{"formula": "Fr2KYCl6", "sg": "Fm-3m", "xc": "HSE06", "theoretical lowest direct bandgap [eV]": 6.40, "theoretical energy gap including spin-orbit interaction [eV]": 6.37, "theoretical SOC-corrected minimum direct gap [eV]": 6.37}